Computed values

1. Cu₂ZnPd (Fm3̄m): PBEsol calculated band gap 0.00 eV
2. LaCeIr₂Ga₆ (Amm2), +2% biaxial strain in the (001) plane: r2SCAN calculated band gap 0.00 eV
3. ZrNbNiSi3 (Amm2): HSE06 calculated band gap 0.00 eV
4. SiGe (Fmmm): HSE06 calculated band gap 0.54 eV; vs lab value: Si0.5Ge0.5 (alloy, amorphous): optical gap = 1.43 eV (film, hydrogenated a-Si,Ge:H, about 50 at.% Ge, magnetron sputtered, Tauc plot)
5. B2AsSb (R3m), on the lattice of B2PSb: PBEsol calculated band gap 0.44 eV
6. Ga2S3 (Cm): Hartree-Fock calculated band gap 8.92 eV; vs lab value: Ga2S3 (α): band gap = 3.42 eV (77 K, transmission and reflectivity)
7. LuTaS₄ (C2/c): HSE12+SOC calculated band gap 1.40 eV
8. CsIF₆ (R3̄), -1% biaxial strain in the (10-10) plane: evGW0@r2SCAN calculated band gap 7.36 eV
9. Li₂CrOCl₅ (Cm): r2SCAN calculated band gap 1.48 eV
10. AlB₂P₂As (I4̄m2), +2% biaxial strain in the (001) plane, other dimensions held: GW (G₀W₀@r2SCAN) calculated band gap 1.54 eV
11. HgCd₄SeTe₄ (R3m), -0.75% biaxial strain in the (0001) plane: HSE06 calculated band gap 0.77 eV
12. ScInSb₂S₆ (R3m), -3% biaxial strain in the (0001) plane: PBE0 calculated band gap 1.30 eV